crystal  theory  remark  Ti-N distance in the transition state (breaking bond) [Å]  magnitude of the transition state's imaginary frequency (rigid slab) [cm-1]  net Bader charge on the adsorbate in the transition state [e]  zero-point correction to the forward barrier [eV]
the reaction Ti(CH3)(NH)Cl3* → Ti(CH3)Cl3* + NH* on N/Ti-terminated TiN(100)  rev-vdW-DF2  the barrier may be too low, as DFT didn't follow the whole path  3.09  60  -1.43  0.00
reaction Ti(N(CH3)2)3(Cp)* → Ti(N(CH3)2)2(Cp)* + N(CH3)2* on Al-terminated Al3Ti(110)  rev-vdW-DF2  -  3.01  46  -1.28  -0.02